First-principles data

r²SCAN gives La₂₃TcO₄₇F (space group No. 6) a shear modulus of 49 GPa and a Young's modulus of 130 GPa.